With PBEsol, we obtain for Cs3LaIn2S6 [Cm] a mean electron mass of 0.30 electron masses.
With MACE-MPA-0 (machine-learned potential), we obtain for monoclinic Hf-Fe-Co-Pt compound Hf₃FeCo₂Pt₆ [C2/m, #12] an energy of formation of -0.8 eV per atom.